Computed values

Calculations on Ru3Pd3Ge2Si (space group Amm2) with MACE-MPA-0 (machine-learned potential) (remark: doubtful: it relaxed to a cell whose proportions differ from the given one's by over 8%) yield a K0 of 169 GPa. With PET-MAD-S 1.6 (machine-learned potential), we obtain for gallium aluminum arsenide (GaAl4As5) (space group I-4) a K0 of 67 GPa. With r²SCAN, we obtain for indium gallium aluminum phosphide (In2GaAl2P5) (space group I-4m2) a K0 of 80 GPa. With HSE06, we obtain for InGa3S4Te2 (space group P1) a K0 of 26 GPa. Calculations on magnesium yttrium oxide (MgY3O) (space group Pm-3m) with r²SCAN yield a K0 of 73 GPa. With PBEsol, we obtain for Mg4N2BrI (space group R-3m) a K0 of 76 GPa. Calculations on TiPtCuIn intermetallic (space group F-43m) with HSE06 yield a K0 of 161 GPa. Calculations on yttrium gallium nitride (YGaN2) (space group P3m1) (on the lattice of YAlN2) with PET-OMat-S (machine-learned potential) yield a K0 of 135 GPa. Calculations on HgSbAs (space group R3m) with PBEsol yield a K0 of 28 GPa. Calculations on Mg2YPd2 intermetallic (space group I4/mmm) with PET-OMat-S (machine-learned potential) yield a K0 of 75 GPa. Calculations on NiPt5Fe2 intermetallic (space group I4/mmm) with EAM (force field) yield a K0 of 241 GPa. Calculations on palladium platinum silicide (Pd5Pt3Si4) (space group I-42m) with HSE06 yield a K0 of 193 GPa. Calculations on Ag3Al5 (space group Fmm2) with PET-OMAD-S (machine-learned potential) yield a K0 of 97 GPa. Calculations on ScPOTeSe2 (space group P1) with HSE06 yield a K0 of 24 GPa. With PET-OMat-S (machine-learned potential), we obtain for Ba2NbS2Se2 (space group I4/mmm) a K0 of 53 GPa. With PBEsol, we obtain for MgZrCu4 intermetallic (space group F-43m) a K0 of 131 GPa. Calculations on SiO2 (space group C2221) (at 6 GPa) with r²SCAN yield a K0 of 53 GPa. Experimentally, SiO2 (amorphous) at ambient pressure has a bulk modulus of 36 GPa (293 K, vitreous silica aged at 1000 C). With PET-MAD-S 1.6 (machine-learned potential), we obtain for yttrium scandium aluminum germanide (Y3ScAl4Ge4) (space group Cm) a K0 of 84 GPa. Calculations on Cd2Zn3S4Se (space group Imm2) with Stillinger-Weber (force field) yield a K0 of 73 GPa. Calculations on Li2CdGeS2Te2 (space group Fmm2) with PBEsol yield a K0 of 33 GPa. With PBEsol, we obtain for HgZn3Se2Te2 (space group P3m1) a K0 of 52 GPa. With PBEsol, we obtain for HfW3 (space group P4/mmm) a K0 of 252 GPa. With PBEsol, we obtain for Na2InBiCl6 (space group R3) a K0 of 18 GPa. With PBEsol, we obtain for Rb2Cd2OSe2 (space group C2/m) a K0 of 26 GPa. Calculations on ScZr4In (space group Cmmm) with PET-MAD-S 1.6 (machine-learned potential) yield a K0 of 73 GPa. With r²SCAN, we obtain for Zr5Zn intermetallic (space group P-62m) a K0 of 93 GPa. Calculations on Ir2RhNi intermetallic (space group I-4m2) with PBEsol yield a K0 of 328 GPa. With PBEsol, we obtain for Ba4SbCl5 (space group Immm) a K0 of 27 GPa. Calculations on SrPd2In5 intermetallic (space group Immm) with r²SCAN yield a K0 of 66 GPa. Calculations on Ba2CN2BrCl (space group Cm) with HSE06 yield a K0 of 35 GPa. With PBEsol, we obtain for HfTi2IrAu2Al3 (space group Amm2) a K0 of 155 GPa. With PBEsol, we obtain for Cd3ZnTe2S2 (space group Pmm2) a K0 of 52 GPa.